Relaxed structures from a DFT study of S on C's site next to a vacancy of Si in SiC (P63mc)

They can include metastable forms and reference structures, such as a clean host or a free molecule. Learned potentials proposed many of the starting structures, and made any amorphous part.

A periodic cell (C199SSi199, charge +1, net moment 1 μB), relaxed in r2SCAN:
399
Lattice="15.3893 0 0 -7.6947 13.3275 0 0 0 20.1545" pbc="T T T"
Si 10.776 2.664 0
Si 9.236 5.329 -0.002
Si -1.538 7.998 -0.001
Si 1.539 7.997 -0.001
Si -0.001 10.661 -0.001
C 3.261 0.111 1.805
C 9.231 10.45 1.813
C 6.172 0.001 1.887
C 9.236 0.002 1.887
C 12.31 -0.001 1.89
C -1.539 2.669 1.89
C 1.55 2.696 1.887
C 4.628 2.682 1.886
C 7.699 2.666 1.888
C 10.779 2.662 1.891
C 0 5.337 1.89
C 3.084 5.34 1.887
C 6.159 5.329 1.887
C 9.236 5.328 1.888
C 12.311 5.328 1.887
C -4.609 7.982 1.888
C -1.539 7.997 1.889
C 1.538 7.997 1.889
C 4.613 7.988 1.888
C 7.687 7.979 1.887
C 6.137 10.638 1.888
C -3.076 10.661 1.888
C 0 10.662 1.889
C 3.074 10.659 1.89
S -7.447 13.189 1.971
Si 3.086 1.799 2.531
Si 6.16 1.778 2.519
Si 9.234 1.778 2.522
Si 12.309 1.779 2.535
Si 7.697 4.441 2.52
Si 10.772 4.442 2.522
Si -1.543 4.463 2.526
Si 1.55 4.474 2.524
Si 4.622 4.452 2.522
Si -3.073 7.105 2.522
Si -0.001 7.115 2.522
Si 3.075 7.11 2.522
Si 6.151 7.099 2.523
Si 9.236 7.104 2.52
Si 4.595 9.749 2.524
Si -4.601 9.768 2.529
Si -1.538 9.773 2.522
Si 1.532 9.772 2.522
Si 7.68 9.755 2.535
Si -3.068 12.429 2.526
Si 0.004 12.437 2.522
Si 3.059 12.433 2.526
Si 0.016 1.945 2.592
Si 6.021 12.343 2.592
C -0.008 1.8 4.442
C 3.075 1.786 4.418
C 6.154 1.778 4.415
C 9.232 1.777 4.417
C 12.309 1.778 4.425
C -1.543 4.448 4.419
C 1.539 4.448 4.418
C 4.616 4.446 4.417
C 7.693 4.443 4.415
C 10.771 4.443 4.417
C -3.079 7.109 4.417
C -0.002 7.111 4.416
C 3.075 7.109 4.417
C 6.152 7.106 4.417
C 9.232 7.108 4.416
C -4.617 9.771 4.417
C -1.542 9.775 4.416
C 1.536 9.774 4.416
C 4.612 9.77 4.418
C 7.685 9.769 4.42
C -3.078 12.439 4.415
C -0.002 12.439 4.416
C 3.071 12.439 4.419
C 6.131 12.434 4.442
C -6.167 12.44 4.64
Si 3.092 0.011 5.038
Si 6.155 0.002 5.04
Si 9.226 0.002 5.044
Si 4.62 2.671 5.042
Si 7.692 2.667 5.041
Si 10.765 2.67 5.045
Si -0.001 5.338 5.045
Si 3.08 5.335 5.044
Si 6.155 5.33 5.042
Si 9.231 5.331 5.041
Si 12.306 5.336 5.044
Si -1.541 7.999 5.042
Si 1.537 7.998 5.042
Si 4.614 7.992 5.045
Si 7.691 7.989 5.043
Si 10.771 7.994 5.041
Si 9.23 10.641 5.041
Si -3.08 10.663 5.043
Si -0.003 10.663 5.042
Si 3.071 10.66 5.045
Si 12.288 0.006 5.062
Si 15.366 0.012 5.063
Si 1.549 2.679 5.06
Si 13.833 2.682 5.062
Si 6.149 10.646 5.061
C 3.081 0.006 6.938
C 6.154 0.001 6.928
C 9.23 0.001 6.93
C 12.303 0.003 6.94
C 15.373 0.009 6.948
C 1.538 2.669 6.937
C 4.616 2.668 6.929
C 7.693 2.666 6.929
C 10.769 2.667 6.932
C 13.844 2.671 6.94
C -0.002 5.333 6.931
C 3.077 5.332 6.931
C 6.154 5.331 6.929
C 9.232 5.331 6.929
C 12.309 5.333 6.931
C -1.541 7.998 6.929
C 1.537 7.998 6.929
C 4.615 7.996 6.931
C 7.692 7.994 6.93
C 10.77 7.996 6.929
C -3.08 10.663 6.929
C -0.003 10.663 6.929
C 3.075 10.663 6.931
C 6.151 10.66 6.938
C 9.23 10.653 6.94
Si 1.538 0.891 7.565
Si 4.62 0.892 7.565
Si 7.692 0.89 7.561
Si 10.764 0.892 7.567
Si 13.837 0.896 7.576
Si -0.003 3.559 7.567
Si 3.08 3.557 7.565
Si 6.155 3.555 7.561
Si 9.23 3.556 7.562
Si 12.304 3.559 7.567
Si -1.542 6.222 7.562
Si 1.538 6.222 7.562
Si 4.616 6.22 7.562
Si 7.693 6.218 7.562
Si 10.77 6.22 7.562
Si -3.08 8.886 7.56
Si -0.002 8.886 7.561
Si 3.075 8.885 7.562
Si 6.154 8.881 7.566
Si 9.232 8.878 7.566
Si 7.692 11.549 7.565
Si -4.619 11.551 7.56
Si -1.541 11.552 7.56
Si 1.535 11.551 7.562
Si 4.611 11.55 7.567
C 1.537 0.89 9.457
C 4.617 0.89 9.457
C 7.693 0.889 9.455
C 10.769 0.89 9.459
C 13.845 0.891 9.464
C -0.002 3.556 9.458
C 3.078 3.555 9.457
C 6.155 3.555 9.455
C 9.232 3.555 9.455
C 12.308 3.556 9.459
C -1.541 6.22 9.455
C 1.538 6.22 9.455
C 4.616 6.22 9.455
C 7.693 6.219 9.455
C 10.771 6.22 9.455
C -3.079 8.885 9.454
C -0.001 8.886 9.455
C 3.076 8.885 9.455
C 6.155 8.884 9.457
C 9.232 8.883 9.459
C -4.618 11.551 9.454
C -1.54 11.551 9.454
C 1.537 11.551 9.455
C 4.614 11.551 9.458
C 7.693 11.551 9.457
Si 3.078 0 10.077
Si 6.156 0 10.078
Si 9.231 0 10.079
Si 12.307 0.001 10.082
Si 15.387 0.001 10.079
Si -1.542 2.669 10.082
Si 1.538 2.667 10.079
Si 4.617 2.667 10.079
Si 7.693 2.666 10.078
Si 10.769 2.667 10.081
Si -3.08 5.333 10.08
Si -0.001 5.333 10.079
Si 3.077 5.332 10.078
Si 6.155 5.331 10.078
Si 9.232 5.331 10.079
Si -4.617 7.996 10.079
Si -1.54 7.998 10.078
Si 1.537 7.997 10.078
Si 4.615 7.996 10.079
Si 7.693 7.995 10.08
Si -6.156 10.661 10.077
Si -3.079 10.662 10.076
Si -0.002 10.662 10.078
Si 3.075 10.662 10.079
Si 6.154 10.662 10.079
C -0.001 0 11.967
C 3.078 0 11.965
C 6.156 0 11.966
C 9.233 0 11.967
C 12.31 0 11.969
C -1.54 2.667 11.969
C 1.539 2.667 11.966
C 4.617 2.666 11.966
C 7.695 2.666 11.967
C 10.772 2.666 11.968
C -3.078 5.332 11.968
C -0.001 5.332 11.967
C 3.078 5.332 11.966
C 6.156 5.331 11.966
C 9.233 5.331 11.967
C -4.616 7.996 11.967
C -1.539 7.997 11.966
C 1.538 7.997 11.967
C 4.616 7.996 11.966
C 7.694 7.995 11.967
C -6.156 10.662 11.965
C -3.078 10.662 11.964
C 0 10.662 11.966
C 3.076 10.662 11.967
C 6.155 10.662 11.967
Si 0 1.778 12.594
Si 3.079 1.778 12.593
Si 6.156 1.777 12.595
Si 9.233 1.777 12.597
Si 12.31 1.778 12.596
Si -1.539 4.444 12.596
Si 1.539 4.445 12.594
Si 4.617 4.444 12.595
Si 7.695 4.443 12.596
Si 10.772 4.443 12.597
Si -3.077 7.108 12.596
Si 0 7.109 12.596
Si 3.077 7.109 12.596
Si 6.155 7.107 12.595
Si 9.234 7.107 12.596
Si -4.616 9.773 12.593
Si -1.539 9.773 12.595
Si 1.538 9.773 12.596
Si 4.615 9.773 12.594
Si 7.694 9.772 12.593
Si -6.155 12.439 12.592
Si -3.077 12.438 12.593
Si 0 12.438 12.596
Si 3.076 12.438 12.596
Si 6.155 12.439 12.594
C 0.001 1.778 14.49
C 3.08 1.778 14.488
C 6.157 1.777 14.491
C 9.235 1.777 14.493
C 12.312 1.777 14.492
C -1.538 4.443 14.492
C 1.54 4.445 14.489
C 4.617 4.444 14.49
C 7.696 4.442 14.492
C 10.774 4.442 14.493
C -3.076 7.107 14.491
C 0.001 7.109 14.492
C 3.078 7.108 14.492
C 6.155 7.107 14.49
C 9.235 7.107 14.491
C -4.614 9.772 14.488
C -1.537 9.773 14.491
C 1.539 9.773 14.492
C 4.615 9.772 14.489
C 7.695 9.772 14.488
C -6.154 12.438 14.488
C -3.075 12.438 14.487
C 0.002 12.438 14.491
C 3.078 12.438 14.492
C 6.156 12.438 14.49
Si 0.002 -0.001 15.103
Si 3.083 -0.001 15.102
Si 6.159 -0.001 15.109
Si 9.234 0 15.113
Si 12.31 -0.001 15.108
Si -1.538 2.667 15.108
Si 1.542 2.67 15.104
Si 4.619 2.668 15.108
Si 7.696 2.666 15.113
Si 10.773 2.666 15.114
Si -3.077 5.331 15.113
Si 0.001 5.333 15.112
Si 3.079 5.332 15.112
Si 6.157 5.331 15.112
Si 9.234 5.33 15.113
Si -4.614 7.995 15.11
Si -1.538 7.996 15.113
Si 1.539 7.997 15.114
Si 4.617 7.995 15.112
Si 7.695 7.994 15.109
Si -6.152 10.659 15.103
Si -3.075 10.661 15.11
Si 0.001 10.662 15.113
Si 3.077 10.661 15.112
Si 6.154 10.658 15.104
C 3.087 -0.001 16.992
C 9.237 -0.001 17.004
C -1.537 2.668 17.001
C 1.542 2.672 16.994
C 4.62 2.669 16.998
C 7.697 2.665 17.003
C 10.775 2.664 17.005
C -3.075 5.33 17.005
C 0.002 5.332 17.004
C 3.08 5.332 17.003
C 6.157 5.331 17.003
C 9.236 5.329 17.004
C -4.612 7.993 16.999
C -1.537 7.996 17.004
C 1.54 7.996 17.005
C 4.617 7.995 17.003
C 7.694 7.993 16.999
C -6.15 10.656 16.992
C -3.075 10.661 17
C 0.001 10.661 17.004
C 3.078 10.661 17.004
C 6.152 10.656 16.994
C -7.691 13.326 17
C -1.533 13.326 16.998
C 4.617 13.325 17.001
Si 1.556 0.898 17.596
Si 4.628 0.892 17.618
Si 7.698 0.888 17.631
Si 10.773 0.888 17.632
Si 13.844 0.893 17.608
Si 0.003 3.557 17.627
Si 3.084 3.557 17.628
Si 6.16 3.555 17.631
Si 9.236 3.553 17.633
Si 12.312 3.555 17.632
Si -1.538 6.22 17.633
Si 1.541 6.221 17.633
Si 4.619 6.219 17.631
Si 7.697 6.217 17.631
Si 10.774 6.217 17.632
Si -3.076 8.884 17.632
Si 0.001 8.885 17.634
Si 3.078 8.883 17.633
Si 6.156 8.879 17.629
Si 9.237 8.875 17.62
Si -4.612 11.548 17.621
Si 1.539 11.55 17.633
Si 4.616 11.547 17.627
Si 7.696 11.532 17.597
Si -1.537 11.55 17.631
C 1.558 0.902 19.497
C 4.633 0.896 19.509
C 7.701 0.888 19.528
C 10.78 0.886 19.532
C 13.85 0.89 19.521
C 12.317 3.55 19.532
C 0.003 3.557 19.528
C 3.082 3.555 19.528
C 6.16 3.555 19.528
C 9.239 3.551 19.531
C -1.538 6.22 19.531
C 1.541 6.22 19.531
C 4.62 6.218 19.529
C 7.697 6.217 19.528
C 10.776 6.216 19.529
C -3.078 8.885 19.529
C 0.001 8.885 19.531
C 3.079 8.884 19.531
C 6.157 8.882 19.529
C 9.236 8.871 19.512
C 1.54 11.55 19.531
C 4.617 11.547 19.528
C 7.694 11.53 19.499
C -4.615 11.551 19.519
C -1.539 11.551 19.529
Si -7.676 13.318 19.943
Si -1.531 2.673 20.147
Si 1.543 2.679 20.142
Si 4.624 2.667 20.149
Si -6.145 10.653 20.128
Si 6.147 10.653 20.143
Si -4.6 13.326 20.124
Si 4.615 13.318 20.147
Si 6.162 0 20.151
Si 7.698 2.665 20.152
Si -3.075 5.331 20.151
Si 0.002 5.338 20.152
Si 3.081 5.335 20.151
Si 6.159 5.33 20.151
Si -4.613 7.992 20.152
Si 4.616 7.993 20.151
Si 7.697 7.991 20.151
Si -3.076 10.661 20.152
Si 3.074 10.658 20.152
Si 1.541 13.326 20.151

A periodic cell (C199SSi199, net moment 2 μB), relaxed in r2SCAN:
399
Lattice="15.3893 0 0 -7.6947 13.3275 0 0 0 20.1545" pbc="T T T"
Si 0.001 0.001 -0.002
Si 9.231 0.001 -0.002
Si 12.311 0 -0.002
Si -1.538 2.667 -0.002
Si 1.544 2.669 0
Si 4.616 2.672 0.004
Si 7.688 2.669 0
Si 10.77 2.667 -0.002
Si 3.082 5.328 0.004
Si 6.15 5.328 0.003
Si 4.616 7.99 0
Si 3.077 10.661 -0.002
Si 6.155 10.661 -0.002
C 4.616 2.498 1.821
C 2.933 5.415 1.822
C 6.301 5.416 1.821
C 9.236 0 1.89
C 12.311 0 1.889
C 15.386 0 1.89
C 1.534 2.663 1.894
C 7.698 2.663 1.894
C 10.774 2.664 1.89
C 13.848 2.664 1.89
C -3.078 5.332 1.887
C -0.017 5.33 1.889
C 9.25 5.33 1.889
C -4.616 7.998 1.887
C -1.541 7.998 1.887
C 1.531 8.012 1.889
C 4.616 8.002 1.894
C 7.702 8.012 1.889
C -6.156 10.662 1.886
C -3.078 10.661 1.887
C -0.001 10.662 1.887
C 3.078 10.665 1.89
C 6.154 10.665 1.89
C -4.627 13.314 1.889
C -1.53 13.314 1.889
Si -0.001 1.777 2.516
Si 3.082 1.783 2.504
Si 6.15 1.783 2.504
Si 9.233 1.777 2.516
Si 12.311 1.776 2.517
Si -1.545 4.442 2.514
Si 1.546 4.445 2.504
Si 7.687 4.444 2.504
Si 10.777 4.442 2.514
Si -3.078 7.109 2.514
Si 0 7.108 2.512
Si 3.079 7.101 2.504
Si 6.153 7.102 2.504
Si 9.233 7.108 2.512
Si -4.617 9.774 2.514
Si -1.54 9.774 2.514
Si 1.537 9.779 2.514
Si 4.616 9.774 2.516
Si 7.696 9.779 2.514
Si -6.16 12.435 2.514
Si -3.078 12.44 2.512
Si 0.003 12.435 2.514
Si 3.078 12.44 2.517
Si 6.154 12.44 2.517
S 4.617 4.443 4.158
C -0.003 1.776 4.416
C 3.061 1.754 4.418
C 6.172 1.754 4.418
C 9.235 1.776 4.416
C 12.311 1.776 4.415
C -1.549 4.44 4.414
C 1.51 4.44 4.418
C 7.723 4.44 4.418
C 10.781 4.44 4.414
C -3.078 7.108 4.414
C -0.004 7.11 4.415
C 3.065 7.134 4.418
C 6.167 7.134 4.418
C 9.236 7.11 4.415
C -4.618 9.774 4.414
C -1.539 9.774 4.414
C 1.536 9.783 4.414
C 4.616 9.777 4.416
C 7.696 9.783 4.414
C -6.163 12.433 4.414
C -3.078 12.436 4.415
C 0.006 12.433 4.414
C 3.079 12.44 4.415
C 6.154 12.44 4.415
Si 9.236 -0.001 5.038
Si 12.311 0 5.038
Si 15.386 -0.001 5.038
Si 1.529 2.661 5.043
Si 7.703 2.661 5.043
Si 10.775 2.664 5.038
Si 13.847 2.664 5.038
Si -3.078 5.332 5.038
Si -0.028 5.334 5.038
Si 9.26 5.334 5.038
Si -4.614 7.999 5.036
Si -1.543 7.999 5.036
Si 1.522 8.019 5.038
Si 4.616 8.007 5.043
Si 7.71 8.019 5.038
Si -6.156 10.662 5.038
Si -3.078 10.659 5.036
Si -0.001 10.662 5.038
Si 3.077 10.666 5.038
Si 6.155 10.666 5.038
Si -4.628 13.303 5.038
Si -1.528 13.303 5.038
Si 4.616 2.489 5.09
Si 2.924 5.42 5.09
Si 6.308 5.42 5.09
C -0.001 0 6.928
C 9.234 0 6.928
C 12.311 0 6.928
C -1.54 2.666 6.928
C 1.535 2.664 6.93
C 4.616 2.656 6.941
C 7.697 2.664 6.93
C 10.773 2.666 6.928
C -3.078 5.332 6.928
C -0.006 5.333 6.93
C 3.068 5.337 6.941
C 6.164 5.337 6.941
C 9.238 5.333 6.93
C -4.616 7.998 6.928
C -1.541 7.998 6.928
C 1.535 8.001 6.93
C 4.616 8.001 6.93
C 7.698 8.001 6.93
C -6.156 10.662 6.928
C -3.078 10.661 6.928
C -0.001 10.662 6.928
C 3.077 10.663 6.928
C 6.155 10.663 6.928
C -4.619 13.323 6.93
C -1.538 13.323 6.93
Si 1.536 0.885 7.561
Si 4.616 0.868 7.575
Si 7.696 0.885 7.561
Si 10.773 0.888 7.559
Si 13.849 0.888 7.559
Si 3.067 3.549 7.562
Si 6.165 3.549 7.562
Si -0.006 3.555 7.561
Si 9.238 3.555 7.561
Si 12.311 3.555 7.559
Si -1.544 6.222 7.562
Si 1.521 6.23 7.575
Si 4.616 6.231 7.562
Si 7.712 6.23 7.575
Si 10.776 6.222 7.562
Si -3.078 8.885 7.56
Si -0.005 8.888 7.562
Si 3.075 8.89 7.561
Si 6.158 8.89 7.561
Si 9.237 8.888 7.562
Si -4.618 11.546 7.562
Si -1.539 11.546 7.562
Si 1.538 11.551 7.559
Si 4.616 11.552 7.559
Si 7.694 11.551 7.559
C 1.538 0.888 9.455
C 4.616 0.885 9.461
C 7.694 0.888 9.455
C 10.772 0.889 9.454
C 13.85 0.889 9.454
C -0.001 3.555 9.455
C 3.078 3.555 9.452
C 6.155 3.555 9.452
C 9.234 3.555 9.455
C 12.311 3.555 9.454
C -1.541 6.221 9.456
C 1.535 6.222 9.461
C 4.616 6.22 9.452
C 7.697 6.222 9.461
C 10.773 6.221 9.456
C -3.078 8.885 9.455
C -0.002 8.886 9.456
C 3.077 8.886 9.455
C 6.156 8.886 9.455
C 9.234 8.886 9.456
C -4.617 11.55 9.456
C -1.54 11.55 9.456
C 1.538 11.551 9.454
C 4.616 11.551 9.454
C 7.694 11.551 9.454
Si 9.234 0 10.079
Si 12.311 0 10.079
Si 15.388 0 10.079
Si 1.536 2.665 10.079
Si 4.616 2.665 10.08
Si 7.696 2.665 10.079
Si 10.773 2.665 10.079
Si 13.849 2.665 10.079
Si -3.078 5.331 10.08
Si -0.004 5.331 10.082
Si 3.076 5.332 10.08
Si 6.156 5.332 10.08
Si 9.237 5.331 10.082
Si -4.616 7.998 10.08
Si -1.54 7.998 10.08
Si 1.537 8 10.082
Si 4.616 7.999 10.079
Si 7.696 8 10.082
Si -6.156 10.663 10.08
Si -3.078 10.661 10.08
Si 0 10.663 10.08
Si 3.077 10.664 10.079
Si 6.155 10.664 10.079
Si -4.62 13.325 10.082
Si -1.537 13.325 10.082
C -0.001 0 11.966
C 3.077 0 11.967
C 6.156 0 11.967
C 9.233 0 11.966
C 12.311 0 11.966
C -1.54 2.666 11.966
C 1.538 2.666 11.965
C 4.616 2.666 11.965
C 7.694 2.666 11.965
C 10.772 2.666 11.966
C -3.078 5.331 11.966
C -0.001 5.331 11.967
C 3.077 5.331 11.965
C 6.155 5.331 11.965
C 9.234 5.331 11.967
C -4.617 7.997 11.967
C -1.54 7.997 11.967
C 1.538 7.998 11.967
C 4.616 7.997 11.965
C 7.694 7.998 11.967
C -6.156 10.663 11.966
C -3.078 10.662 11.967
C 0 10.663 11.966
C 3.077 10.663 11.966
C 6.155 10.663 11.966
Si -0.001 1.777 12.598
Si 3.077 1.777 12.598
Si 6.156 1.777 12.598
Si 9.234 1.777 12.598
Si 12.311 1.777 12.599
Si -1.54 4.442 12.599
Si 1.538 4.443 12.598
Si 4.616 4.443 12.598
Si 7.695 4.443 12.598
Si 10.773 4.442 12.599
Si -3.078 7.108 12.599
Si -0.001 7.109 12.599
Si 3.077 7.109 12.598
Si 6.155 7.109 12.598
Si 9.234 7.109 12.599
Si -4.618 9.774 12.599
Si -1.539 9.774 12.599
Si 1.539 9.775 12.599
Si 4.616 9.775 12.598
Si 7.694 9.775 12.599
Si -6.157 12.439 12.599
Si -3.078 12.439 12.599
Si 0.001 12.439 12.599
Si 3.078 12.44 12.599
Si 6.155 12.44 12.599
C -0.001 1.777 14.491
C 3.077 1.777 14.49
C 6.155 1.777 14.49
C 9.233 1.777 14.491
C 12.311 1.777 14.493
C -1.54 4.442 14.491
C 1.538 4.443 14.49
C 4.616 4.443 14.489
C 7.694 4.443 14.49
C 10.773 4.442 14.491
C -3.078 7.108 14.492
C -0.001 7.108 14.491
C 3.077 7.109 14.49
C 6.155 7.109 14.49
C 9.233 7.108 14.491
C -4.618 9.774 14.492
C -1.539 9.774 14.492
C 1.539 9.775 14.491
C 4.616 9.774 14.491
C 7.694 9.775 14.491
C -6.157 12.439 14.491
C -3.078 12.439 14.491
C 0.001 12.439 14.491
C 3.078 12.44 14.493
C 6.155 12.44 14.493
Si -0.001 0.001 15.117
Si 3.076 0 15.114
Si 6.156 0 15.114
Si 9.233 0.001 15.117
Si 12.311 0 15.117
Si -1.539 2.666 15.117
Si 1.538 2.666 15.116
Si 4.616 2.666 15.116
Si 7.694 2.666 15.116
Si 10.772 2.666 15.117
Si -3.078 5.331 15.116
Si -0.001 5.33 15.114
Si 3.078 5.331 15.116
Si 6.155 5.331 15.116
Si 9.234 5.33 15.114
Si -4.618 7.997 15.116
Si -1.539 7.997 15.116
Si 1.539 7.998 15.114
Si 4.616 7.997 15.116
Si 7.694 7.998 15.114
Si -6.157 10.663 15.116
Si -3.078 10.663 15.116
Si 0 10.663 15.116
Si 3.077 10.663 15.117
Si 6.155 10.663 15.117
C -0.001 0.001 17.005
C 3.075 -0.001 16.999
C 6.158 -0.001 16.999
C 9.233 0.001 17.005
C 12.311 0 17.005
C -1.539 2.666 17.005
C 1.538 2.666 17.002
C 4.616 2.665 17
C 7.694 2.666 17.002
C 10.772 2.666 17.005
C -3.078 5.331 17.003
C -0.003 5.33 16.999
C 3.077 5.332 17
C 6.156 5.332 17
C 9.235 5.33 16.999
C -4.617 7.997 17.003
C -1.54 7.997 17.003
C 1.539 8 16.999
C 4.616 7.997 17.002
C 7.694 8 16.999
C -6.157 10.663 17.003
C -3.078 10.662 17.003
C 0 10.663 17.003
C 3.077 10.663 17.005
C 6.155 10.663 17.005
Si 1.539 0.89 17.635
Si 4.616 0.886 17.628
Si 7.693 0.89 17.635
Si 10.772 0.889 17.636
Si 13.85 0.889 17.636
Si 0.001 3.555 17.635
Si 3.078 3.555 17.636
Si 6.155 3.555 17.636
Si 9.232 3.555 17.635
Si 12.311 3.554 17.635
Si -1.539 6.219 17.633
Si 1.536 6.222 17.628
Si 4.616 6.219 17.636
Si 7.697 6.222 17.628
Si 10.771 6.219 17.633
Si -3.078 8.885 17.634
Si 0 8.885 17.633
Si 3.078 8.884 17.635
Si 6.155 8.884 17.635
Si 9.232 8.885 17.633
Si -4.618 11.552 17.633
Si -1.539 11.552 17.633
Si 1.538 11.551 17.635
Si 4.616 11.551 17.636
Si 7.694 11.551 17.635
C 1.539 0.89 19.531
C 4.616 0.881 19.51
C 7.694 0.89 19.531
C 10.772 0.889 19.531
C 13.85 0.889 19.531
C 0 3.554 19.531
C 3.077 3.554 19.524
C 6.156 3.554 19.524
C 9.232 3.554 19.531
C 12.311 3.554 19.531
C -1.541 6.22 19.528
C 1.531 6.224 19.51
C 4.616 6.22 19.524
C 7.701 6.224 19.51
C 10.773 6.22 19.528
C -3.078 8.885 19.529
C -0.001 8.886 19.528
C 3.078 8.885 19.531
C 6.155 8.885 19.531
C 9.234 8.886 19.528
C -4.618 11.55 19.528
C -1.539 11.55 19.528
C 1.539 11.551 19.531
C 4.616 11.551 19.531
C 7.694 11.551 19.531
Si 3.082 0.002 20.15
Si 6.151 0.002 20.15
Si -3.078 5.332 20.151
Si 0.003 5.335 20.15
Si 9.23 5.335 20.15
Si -4.618 7.997 20.15
Si -1.539 7.997 20.15
Si 1.537 7.992 20.15
Si 7.695 7.993 20.15
Si -6.155 10.662 20.151
Si -3.078 10.663 20.15
Si -0.001 10.662 20.151
